First-principles data

DFT-r2SCAN gives PdIrRh4 (P4/mmm) an absorption cross section per unit volume of a small sphere in water from 400 to 700 nm of 6.8 μm²/μm³ and an absorption cross section per unit volume of a small sphere in water from 700 to 1350 nm of 1.4 μm²/μm³.
DFT-r2SCAN gives ZnWHf2 (P4/mmm) an absorption cross section per unit volume of a small sphere in water from 400 to 700 nm of 12 μm²/μm³ and an absorption cross section per unit volume of a small sphere in water from 700 to 1350 nm of 7.6 μm²/μm³.